DFT results

When an O atom (neighbours Zn at 1.95 Å (which has 4 O), Zn at 1.97 Å (4 O), Zn at 1.98 Å (4 O), Zn at 1.99 Å (4 O)) in Ga-Zn-O in the amorphous phase (Ga:Zn at. ratio 1:5) (melt-quench model no. 4, without defects) is calculated with r²SCAN (remark: not checked against measurements; a learned potential made the glass), the ΔE_B(O 1s, initial state) with respect to the pristine-film O average is 0.00 eV.

When an O atom (bonded to 3 Ga; 3.33 Å from the defect) at interstitial H (charge +1; as a hydroxyl; nearest metals Ga at 2.5 Å, Ga at 2.6 Å, In at 2.8 Å, Ga at 2.8 Å and In at 2.9 Å) in amorphous In-Ga oxide (In:Ga = 1:5) is calculated with r²SCAN (remark: not checked against measurements; a learned potential made the glass; without the cell's charged background, about 0.2 eV higher per unit of positive charge; with the core hole its sign may differ), the ΔE_B(O 1s, initial state) with respect to the pristine-film O average is 0.17 eV and the O 1s BE shift (initial state only, same atom, defective minus pristine) is 0.11 eV.

When an O atom (neighbours Ga at 1.84 Å (which has 4 O), Ga at 1.94 Å (6 O), Ga at 2.02 Å (6 O), Ga at 2.22 Å (5 O)) in amorphous Ga2O3 (defect-free, quenched sample 8) is calculated with r²SCAN (remark: not checked against measurements; a learned potential made the glass), the ΔE_B(O 1s, initial state) with respect to the pristine-film O average is -0.12 eV.

When an O atom (bonded to 1 Ga and 2 Zn; 3.33 Å from the defect) at an O vacancy (charge 0; the missing O was bonded to 2 Ga and 1 Zn; nearest metals Ga at 1.4 Å, Ga at 1.7 Å, Zn at 2.1 Å, Ga at 3.5 Å and Ga at 3.8 Å) in Ga-Zn-O in the amorphous phase (Ga:Zn at. ratio 2:1) is calculated with r²SCAN (remark: not checked against measurements; a learned potential made the glass; with the core hole its sign may differ), the ΔE_B(O 1s, initial state) with respect to the pristine-film O average is -0.22 eV and the O 1s BE shift (initial state only, same atom, defective minus pristine) is 0.03 eV.

We ran r²SCAN on an O atom (bonded to 1 In and 2 Ga; to 2 In and 1 Ga without the defect; 3.62 Å from the defect) at an O vacancy with one H 2.2 Å away (charge -1; as H on metal; the missing O was bonded to 2 In and 1 Zn; the metals nearest to the vacant site are In at 1.6 Å, Zn at 1.7 Å, In at 2.4 Å, Ga at 3.3 Å and In at 3.5 Å) in a-InGaZnO (In:Ga:Zn = 3:1:1) (remark: not checked against measurements; a learned potential made the glass; it may ionize in a larger cell; metals trap two of the electrons, and in HSE06 such forms are almost never as stable as charge +1; without the cell's charged background, about 0.2 eV higher per unit of positive charge; with the core hole its sign may differ) and found that its ΔE_B(O 1s, initial state) with respect to the pristine-film O average is 0.22 eV and its O 1s BE shift (initial state only, same atom, defective minus pristine) is -0.06 eV.

When an O atom (bonded to 2 Ga and 1 Zn; 3.25 Å from the defect) at an O vacancy (charge +2; the missing O was bonded to 3 Ga; nearest metals Ga at 2.2 Å, Ga at 2.3 Å, Ga at 2.4 Å, Ga at 2.9 Å and Ga at 3.3 Å) in Ga-Zn-O in the amorphous phase (Ga:Zn at. ratio 5:1) is calculated with r²SCAN (remark: not checked against measurements; a learned potential made the glass; without the cell's charged background, about 0.2 eV higher per unit of positive charge; with the core hole its sign may differ), the ΔE_B(O 1s, initial state) with respect to the pristine-film O average is -0.14 eV and the O 1s BE shift (initial state only, same atom, defective minus pristine) is 0.37 eV.

When an O atom (bonded to 2 Ga and 1 Zn; 3.52 Å from the defect) at an O vacancy (charge 0; the missing O was bonded to 3 Ga and 1 Zn; nearest metals Ga at 1.4 Å, Ga at 1.8 Å, Ga at 2.4 Å, Zn at 2.5 Å and Ga at 3.7 Å) in a-InGaZnO (In:Ga:Zn = 1:4:1) is calculated with r²SCAN (remark: not checked against measurements; a learned potential made the glass; with the core hole its sign may differ), the ΔE_B(O 1s, initial state) with respect to the pristine-film O average is -0.66 eV and the O 1s BE shift (initial state only, same atom, defective minus pristine) is -0.06 eV.

When an O atom (bonded to 3 In; 3.30 Å from the defect) at an O vacancy (charge 0; the missing O was bonded to 1 In and 2 Ga; nearest metals Ga at 1.7 Å, Ga at 2.0 Å, In at 2.4 Å, In at 2.9 Å and Ga at 3.7 Å) in In-Ga-O in the amorphous phase (In:Ga at. ratio 2:1) is calculated with r²SCAN (remark: not checked against measurements; a learned potential made the glass; it may ionize in a larger cell; with the core hole its sign may differ), the ΔE_B(O 1s, initial state) with respect to the pristine-film O average is 0.25 eV and the O 1s BE shift (initial state only, same atom, defective minus pristine) is 0.04 eV.

We ran r²SCAN on an O atom (bonded to 2 In and 1 Zn; 3.93 Å from the defect) at an O vacancy holding one H (charge -1; as H on metal; the missing O was bonded to 4 In; nearest metals In at 2.0 Å, In at 2.5 Å, In at 2.5 Å, Ga at 2.7 Å and In at 3.2 Å) in a-InGaZnO (In:Ga:Zn = 10:1:1) (remark: not checked against measurements; a learned potential made the glass; it may ionize in a larger cell; metals trap two of the electrons, and in HSE06 such forms are almost never as stable as charge +1; includes a lasting rearrangement of the glass; without the cell's charged background, about 0.2 eV higher per unit of positive charge; with the core hole its sign may differ) and found that its ΔE_B(O 1s, initial state) with respect to the pristine-film O average is 0.05 eV and its O 1s BE shift (initial state only, same atom, defective minus pristine) is 0.03 eV.

When an O atom (bonded to 2 In and 2 Zn; 3.00 Å from the defect) at interstitial H (charge -1; as a hydroxyl; nearest metals Zn at 2.4 Å, Zn at 2.4 Å, Zn at 2.6 Å, Zn at 2.8 Å and In at 2.9 Å) in amorphous In-Zn oxide (In:Zn = 1:5) is calculated with r²SCAN (remark: not checked against measurements; a learned potential made the glass; it may ionize in a larger cell; metals trap two of the electrons, and in HSE06 such forms are almost never as stable as charge +1; without the cell's charged background, about 0.2 eV higher per unit of positive charge; with the core hole its sign may differ), the ΔE_B(O 1s, initial state) with respect to the pristine-film O average is -0.16 eV and the O 1s BE shift (initial state only, same atom, defective minus pristine) is 0.04 eV.

We ran r²SCAN on an O atom (bonded to 1 Ga and 2 Zn; 3.42 Å from the defect) at an O vacancy holding one H (charge +1; as H on metal; the missing O was bonded to 1 Ga and 3 Zn; nearest metals Ga at 1.9 Å, Zn at 2.1 Å, Zn at 2.7 Å, Ga at 2.8 Å and Zn at 3.1 Å) in Ga-Zn-O in the amorphous phase (Ga:Zn at. ratio 1:1) (remark: not checked against measurements; a learned potential made the glass; without the cell's charged background, about 0.2 eV higher per unit of positive charge; with the core hole its sign may differ) and found that its ΔE_B(O 1s, initial state) with respect to the pristine-film O average is -0.27 eV and its O 1s BE shift (initial state only, same atom, defective minus pristine) is -0.06 eV.

When an O atom (bonded to 2 Ga and 1 Zn; 2.57 Å from the defect) at interstitial H (charge -1; as H on metal; nearest metals Zn at 1.7 Å, Zn at 1.7 Å, Zn at 2.6 Å, Ga at 2.7 Å and Zn at 2.7 Å) in Ga-Zn-O in the amorphous phase (Ga:Zn at. ratio 1:2) is calculated with r²SCAN (remark: not checked against measurements; a learned potential made the glass; usually not the lowest form at this charge; without the cell's charged background, about 0.2 eV higher per unit of positive charge; with the core hole its sign may differ), the ΔE_B(O 1s, initial state) with respect to the pristine-film O average is 0.03 eV and the O 1s BE shift (initial state only, same atom, defective minus pristine) is -0.11 eV.

We ran r²SCAN on an O atom (bonded to 1 In and 2 Ga; 3.48 Å from the defect) at interstitial H (charge +1; as a hydroxyl; nearest metals Ga at 2.5 Å, Ga at 2.7 Å, Ga at 2.7 Å, In at 2.7 Å and Ga at 3.3 Å) in In-Ga-O in the amorphous phase (In:Ga at. ratio 1:2) (remark: not checked against measurements; a learned potential made the glass; without the cell's charged background, about 0.2 eV higher per unit of positive charge; with the core hole its sign may differ) and found that its ΔE_B(O 1s, initial state) with respect to the pristine-film O average is 0.20 eV and its O 1s BE shift (initial state only, same atom, defective minus pristine) is 0.00 eV.

We ran r²SCAN on an O atom (bonded to 1 In, 2 Ga and 1 Zn; 3.43 Å from the defect) at interstitial H (charge +1; as a hydroxyl; nearest metals Ga at 2.3 Å, In at 2.6 Å, Ga at 2.8 Å, Ga at 2.8 Å and Ga at 2.9 Å) in amorphous In-Ga-Zn oxide (In:Ga:Zn = 1:2:1) (remark: not checked against measurements; a learned potential made the glass; without the cell's charged background, about 0.2 eV higher per unit of positive charge; with the core hole its sign may differ) and found that its ΔE_B(O 1s, initial state) with respect to the pristine-film O average is 0.92 eV and its O 1s BE shift (initial state only, same atom, defective minus pristine) is 0.22 eV.

We ran r²SCAN on an O atom (bonded to 2 In and 1 Zn; 3.71 Å from the defect) at an O vacancy holding one H (charge -1; as H on metal; the missing O was bonded to 1 In and 3 Zn; nearest metals Zn at 1.9 Å, Zn at 2.1 Å, In at 2.3 Å, Zn at 2.4 Å and Zn at 2.8 Å) in In-Zn-O in the amorphous phase (In:Zn at. ratio 1:2) (remark: not checked against measurements; a learned potential made the glass; it may ionize in a larger cell; metals trap two of the electrons, and in HSE06 such forms are almost never as stable as charge +1; without the cell's charged background, about 0.2 eV higher per unit of positive charge; with the core hole its sign may differ) and found that its ΔE_B(O 1s, initial state) with respect to the pristine-film O average is -0.90 eV and its O 1s BE shift (initial state only, same atom, defective minus pristine) is -0.27 eV.

When an O atom (bonded to 3 In and 1 Zn; 3.69 Å from the defect) at an O vacancy (charge 0; the missing O was bonded to 3 In; nearest metals In at 1.5 Å, In at 1.9 Å, In at 2.7 Å, In at 2.8 Å and Zn at 2.9 Å) in In-Zn-O in the amorphous phase (In:Zn at. ratio 5:1) is calculated with r²SCAN (remark: not checked against measurements; a learned potential made the glass; with the core hole its sign may differ), the ΔE_B(O 1s, initial state) with respect to the pristine-film O average is 0.52 eV and the O 1s BE shift (initial state only, same atom, defective minus pristine) is -0.07 eV.